Calculated properties

Task: estimate the r2SCAN+rVV10 result for the reaction P=O + NH3 → P(NH2)-OH of one molecule with one P=O bond in borophosphosilicate glass with a 3:2:14 molar ratio of boron to phosphorus to silicon (model composition Si₂₈B₆P₄O₇₅) (at one 1.45 Å bond picked as typical, with the attacked P bonded to O at 1.45, O at 1.56, O at 1.57 and O at 1.58 Å, and the double bond's O to 1 P, with the molecule beside it, before it reacts) (remark: the glass is a bond-switching model).
Answer: net atomic charge on the attacked P (Bader) 3.77 e, Bader charge of the double-bond O -1.46 e, Bader charge on the N atom of the molecule -1.20 e and net atomic charge of the transferred H from Bader analysis 0.41 e

Q: What does binary-encounter-Bethe (BEB) theory on Hartree-Fock orbitals with an ωB97M-V threshold give for gaseous Si(tBu)F2 (name: (tert-butyl)difluorosilicon) (remark: not checked against measurements)?
A: The k_iz (Maxwellian, T_e = 2 eV) is 2.9e-16 m³/s, the k_iz (Maxwellian, T_e = 3 eV) is 2.2e-15 m³/s, the k_iz (Maxwellian, T_e = 5 eV) is 1.5e-14 m³/s and the k_iz (Maxwellian, T_e = 10 eV) is 8.5e-14 m³/s.

Q: What does LAK + Boltzmann transport with a constant mean free path give for NiAs-type nickel bismuthide (P6₃/mmc, #194) (structure optimized with r2SCAN) (remark: not checked against measurements)?
A: The orbital magnetoresistance with the field perpendicular to the current (three-axis average, field × mean free path = 100 T nm) is 0.96 %, the orbital magnetoresistance with the field perpendicular to the current (three-axis average, field × mean free path = 1000 T nm) is 29 %, the relative resistivity change from orbital motion in a longitudinal magnetic field, averaged over three axes at Bℓ = 100 T nm is 0.48 % and the relative resistivity change from orbital motion in a longitudinal magnetic field, averaged over three axes at Bℓ = 1000 T nm is 13 %.

Q: What does ωB97M-V//r2SCAN+rVV10 give for tetrakis(dimethylamido)hafnium adsorbed on a full inhibitor layer of butyltrihydroxysilane (bound by Si(nBu)(OH)3 + H* → SiC4H11O2* + H2O; 2.8 per nm²) on amorphous SiO₂ with 4.1×10¹⁴ OH/cm² (simulation cell cross-section 1.45 nm²) (remark: not checked against measurements; one patch of a glass that a learned potential made; the slab has a lower form)?
A: The adsorption energy for molecular (undissociated) adsorption, negative if favorable is -1.58 eV.

Q: What does r2SCAN meta-GGA give for V_ScV_Si in scandium monosilicide (ScSi) (Cmcm, #63) (remark: this method missed its lab check on diffusion in compounds; a lower path may exist; uses lower magnetic states in which it wasn't relaxed)?
A: The E_m (∥ a) is 2.05 eV, the E_a for diffusion ∥ a, including the formation energy, stoichiometric material at 300 °C is 5.46 eV, the activation energy for migration along [010] is 2.07 eV and the E_f + E_m for diffusion along [010], stoichiometric crystal at 300 °C is 5.48 eV.

Q: What does r2SCAN+rVV10 give for the reaction O-H* + Hf(OtBu)4 → O-Hf(OtBu)3* + tBuOH (first ligand exchange) on hydroxylated m-HfO₂(-111) (2.3 terminal OH nm⁻², 2.3 bridging OH nm⁻²) (periodic surface cell, 1.31 nm²) (remark: crowded by its periodic images)?
A: The Bader charge on the reacting H atom in the transition state is 0.62 e and the Bader charge on the reacting Hf atom in the transition state is 2.72 e.

Q: What does HSE06 hybrid DFT give for a regular Al-O bond near the interface of Al2O3 on GaN(0001) (1.6 Å into the amorphous Al2O3 from interface 1, the Ga face, (0001), of GaN against Al2O3, total charge 0, reaction: Al-O + H2O → Al-OH + H-O) (remark: one path at one site in one model; the bonds that change differ from those named; not checked against measurements)?
A: The formation energy of the initial state from the neutral site and gas-phase H₂O is 0.35 eV and the energy change from the isolated neutral site and gaseous H₂O to the final state is 0.86 eV.

Q: What does rev-vdW-DF2 give for the reaction Al(CH3CH(CH2)CH3)Br2* → AlBr2* + CH3CH(CH2)CH3* on Al-terminated γ-TiAl(110) (remark: the saddle has no imaginary mode on a rigid slab)?
A: The breaking Al-C bond distance at the TS is 2.55 Å, the Bader charge on the adsorbate in the transition state (net) is -1.43 e and the ΔE_ZPE‡ for the forward reaction is 0.00 eV.

Q: What does r2SCAN meta-GGA give for indium(III) phosphide (InP) (F-43m, #216) (under uniaxial compression along [100], all other stress components relaxed)?
A: The ε_trans along [010] at ε_axial = −24% is 9.9 %, the ε_trans along [010] at ε_axial = −26% is 10.8 %, the ε_trans along [010] at ε_axial = −28% is 11.7 % and the ε_trans along [010] at ε_axial = −30% is 12.6 %.

Q: What does ωB97M-V//ωB97X-D3(BJ) give for gaseous Mo(NtBu)2Me2 (name: bis(tert-butylimido)dimethylmolybdenum)?
A: The energy of the relaxed cation relative to the cation at the neutral geometry is -0.58 eV and the energy of the optimised anion relative to the vertically formed anion is -0.55 eV.

Q: What does ωB97M-V/SMD//B3LYP-D4 with 12 explicit outer waters give for C₂H₂N₃⁻ binding to [Ga(H₂O)₆]³⁺ in water (giving [Ga(C₂H₃N₃)(OH)(H₂O)₄]²⁺ + H₂O) (ligand, in any protonation state: 1,2,3-triazole) (remark: this method missed its lab check; the method's mean absolute error on like measurements is 1.8 log units)?
A: The log10 of the stability constant at 25 °C is 7.3 and the standard reaction free energy ΔG° at 25 °C is -41.8 kJ mol⁻¹.

Q: What does HSE06 hybrid DFT give for an O atom (bonded to 1 Zn at 1.89 Å and 2 In at 2.02 to 2.03 Å; 7.1 Å into the amorphous In3GaZn2O8 from the interface) in a stack of a-Al₂O₃/a-In₃GaZn₂O₈ stack (remark: one small model of the interface)?
A: The ground-state O partial charge from intrinsic atomic orbitals is -1.01 e.

Q: What does B2GP-PLYP-D3(BJ)//ωB97X-D3(BJ) give for gas-phase HfO(OH) fragmenting into Hf(OH) and atomic oxygen (remark: not checked against measurements)?
A: The ΔE_diss(0 K) is 7.50 eV.

Task: estimate the r2SCAN+rVV10 result for AlMe3 adsorbed on amorphous InGaZnO4 with 6.9 OH per nm² (coverage 0.86 per nm², reacted: split into AlC2H6 (on O) and CH3 (on Ga), 1 Al-C bond opened) (remark: not checked against measurements; one small patch, and a learned potential made the glass; counts from the monomer, though the vapour can be largely dimers; the surface is metastable, as it has a lower form; other products may be lower).
Answer: reactive adsorption energy relative to the gas-phase molecule (negative = exothermic) -2.96 eV

Q: What does PBEsol ΔSCF on r2SCAN geometries give for S on O's site in HfZrO4 (Pc) (polar orthorhombic phase, Hf and Zr in alternate (001) planes, charge 0, on the O site with 2 Hf at 2.04 to 2.14 Å and 1 Zr at 2.17 Å, atom: Hf with 6 O at 2.06 to 2.24 Å and 1 S at 2.35 Å, 2.4 Å from the defect) (remark: such values missed their lab check, which had only other elements; the frozen core may make Hf's shifts 10 to 20% too large)?
A: The Hf 4f core-level shift relative to the perfect crystal is -0.39 eV.

Q: What does ωB97M-V without VV10//ωB97X-D3(BJ) give for gaseous NiF (name: nickel monofluoride)?
A: The permanent electric dipole moment is 5.29 D.

Task: estimate the PBE0-D3(BJ)/SMD//B3LYP-D4 result for HF-induced Ga–O cleavage of Ga(OH)₂(H₂O)–OZn(OH)(H₂O)₂ in the aqueous phase (cluster representing an oxide of In, Ga, Zn or Sn, such as IGZO or ITO) (extra explicit waters: 3, etchant: 1 M, path: new group binds to the metal first) (remark: this method missed its lab check; includes the metal's uptake of water; the metal may hold too few waters; forms with a further bridge, which can be much lower, were left out).
Answer: Gibbs free energy of association of the separated reactants into the reactant complex at 25 °C -29.5 kJ mol⁻¹, first transition-state free energy referenced to the reactants at infinite separation (gallium–fluorine bond formation, 25 °C) 2.0 kJ mol⁻¹, relative Gibbs energy ΔG of the intermediate (bond uncleaved, incoming non-water group bound to the metal, 25 °C, separated reactants as zero) -25.0 kJ mol⁻¹, ΔG‡(TS2) with respect to the separated reactants for Ga–O bond scission at 25 °C 0.5 kJ mol⁻¹ and product-complex free energy at 25 °C, referenced to the free reactants -18.6 kJ mol⁻¹

Q: What does RPBE give for Ag_4 cluster on TiN(111) with NH at 100% of the next-layer N sites (lowest-energy isomer identified, without surface reaction) (remark: the same calculation in r2SCAN+rVV10 missed its lab check; a larger cell may hold a lower, longer shape; an idealized termination)?
A: The −E_form per atom of the adsorbed cluster, relative to isolated adatoms (positive = stable) is 0.71 eV, the E_(N−1) + E_1 − E_N (adsorbed clusters and isolated adatom) is 0.99 eV, the formation energy per atom relative to the bulk metal is 0.97 eV, the E_b/n relative to isolated gas-phase atoms (positive = bound) is 1.04 eV and the splitting energy into 2-atom + 2-atom adsorbed clusters is 0.83 eV.

Task: estimate the r2SCAN+rVV10 result for cation-deficient wurtzite AlN with 2.08% of cation sites vacant to compensate O on 6.25% of anion sites (Al₄₇N₄₅O₃ supercell, +3% biaxial strain in the (0001) film plane) (remark: not checked against measurements).
Answer: cell length a 3.197 Å and unit-cell edge c 4.866 Å

Task: estimate the r2SCAN+rVV10 result for the etch step CF3I(g) → CF3 (on 1 O and 1 Zr) + I (on 2 Zr) (CF3I breaking its C-I bond) on clean (-111) face of ZrO₂ in the monoclinic phase (supercell cross-section 1.33 nm²) (remark: charges from the smooth valence density).
Answer: Bader charge on the reacting Zr in the TS 2.62 e, Bader charge on the reacting O in the TS -1.10 e, Bader charge on the reacting C in the TS 1.98 e and Bader charge on the reacting I in the TS -0.26 e

Q: What does r2SCAN meta-GGA give for an In atom (bonded to 5 O; to 6 O without the defect; 2.40 Å from the defect) at an O vacancy (charge +2; the missing O was bonded to 3 In; nearest metals In at 2.3 Å, In at 2.4 Å, In at 2.5 Å, In at 2.8 Å and Ga at 3.7 Å) in In-Ga-O in the amorphous phase (In:Ga at. ratio 3:1) (remark: not checked against measurements; a learned potential made the glass; without the cell's charged background, about 0.2 eV higher per unit of positive charge; with the core hole its sign may differ)?
A: The initial-state In 1s core-level shift (CLS) from the mean In binding energy in the defect-free film is 0.43 eV and the ΔE_B(In 1s, initial state) with respect to the same site in the defect-free cell is 0.37 eV.

Q: What does GGA-PBEsol give for random substitution of silicon by phosphorus in tungsten disilicide (WSi₂) (I4/mmm, #139) (defect-to-lattice-site ratio 5.8:100, corresponding to 9% of the silicon positions)?
A: The root-mean-square displacement of atoms from their ideal lattice positions is 0.02 Å and the largest principal strain against the perfect crystal at equal volume (in any cell, uncertain by up to 2 points) is 0.1 %.

Task: estimate the r2SCAN meta-GGA result for the Σ17 (223)[1-10] symmetric tilt grain boundary in bcc Nb (remark: not checked against measurements).
Answer: reversible work of separation into plain, relaxed crystal faces 4.17 J/m² and bulk work of separation W_sep for the same planes as the GB 5.10 J/m²

Task: estimate the r2SCAN+rVV10//rev-vdW-DF2 result for the reaction NH2* → NH* + H* on Rh(111) precovered with 7.9 NH per nm² (1.01 nm² cell) (remark: the same calculation in rev-vdW-DF2 missed its lab check on clean surfaces' barriers; the barrier may be too high, as the path starts above the reactants' lowest state; the slab's lower magnetic state isn't used).
Answer: activation energy of the reverse reaction from the separately adsorbed products 0.95 eV and coverage-induced shift of the transition-state energy from its clean-surface value, both relative to the gas phase 1.51 eV